Calculated properties

Zr-Ag-Zn compound ZrAgZn11 (C2/m, monoclinic); r2SCAN meta-GGA; bare conduction-electron plasma energy E_p: 5.02 eV; lowest principal unscreened plasma frequency: 4.21 eV; lowest-energy plasmon: 12.57 eV; solar absorptance of an opaque sample: 37 %; visible light transmittance of a 10 nm film: 18 %; energy width ΔE of the hyperbolic window: 0.00 eV
Y3HfNi8 (R3m); r2SCAN meta-GGA; bare conduction-electron plasma energy E_p: 2.70 eV; lowest principal unscreened plasma frequency: 2.48 eV; lowest-energy plasmon: 13.43 eV; plasmonic FOM (−Re ε/Im ε) at 633 nm: 0.46; solar absorptance of an opaque sample: 36 %; visible light transmittance of a 10 nm film: 20 %
barium vanadium selenide Ba2VSe5 (Cm, monoclinic); r2SCAN+rVV10; bare conduction-electron plasma energy E_p: 1.76 eV; lowest principal unscreened plasma frequency: 0.18 eV; lowest-energy plasmon: 10.15 eV; interband threshold energy E_ib: 0.54 eV; solar absorptance of an opaque sample: 69 %; visible light transmittance of a 10 nm film: 47 %
Cu2HfIn (Fm-3m); r2SCAN meta-GGA; bare conduction-electron plasma energy E_p: 5.58 eV; lowest-energy plasmon: 13.82 eV; interband threshold energy E_ib: 0.42 eV; plasmonic FOM (−Re ε/Im ε) at 633 nm: 0.02; solar absorptance of an opaque sample: 48 %; visible light transmittance of a 10 nm film: 32 %
V-Mn-Al compound V4Mn5Al (P4/mmm, tetragonal); r2SCAN meta-GGA; bare conduction-electron plasma energy E_p: 4.10 eV; lowest principal unscreened plasma frequency: 3.90 eV; lowest-energy plasmon: 15.97 eV; solar absorptance of an opaque sample: 47 %; visible light transmittance of a 10 nm film: 26 %; energy width ΔE of the hyperbolic window: 0.00 eV
CaYPd2Al4 (Amm2); r2SCAN meta-GGA; bare conduction-electron plasma energy E_p: 4.23 eV; lowest principal unscreened plasma frequency: 3.82 eV; lowest-energy plasmon: 14.26 eV; plasmonic FOM (−Re ε/Im ε) at 633 nm: 0.13; solar absorptance of an opaque sample: 41 %; visible light transmittance of a 10 nm film: 28 %
Pd-Au-Bi compound Pd15AuBi4 (P4/mmm, tetragonal); r2SCAN meta-GGA; bare conduction-electron plasma energy E_p: 2.42 eV; lowest principal unscreened plasma frequency: 1.88 eV; plasmonic FOM (−Re ε/Im ε) at 633 nm: 0.25; solar absorptance of an opaque sample: 36 %; visible light transmittance of a 10 nm film: 15 %; energy width ΔE of the hyperbolic window: 0.00 eV
Ca-Hf-Au compound CaHfAu4 (P4/mmm, tetragonal); r2SCAN meta-GGA; bare conduction-electron plasma energy E_p: 3.95 eV; lowest principal unscreened plasma frequency: 3.07 eV; lowest-energy plasmon: 10.52 eV; plasmonic FOM (−Re ε/Im ε) at 633 nm: 0.12; solar absorptance of an opaque sample: 48 %; visible light transmittance of a 10 nm film: 37 %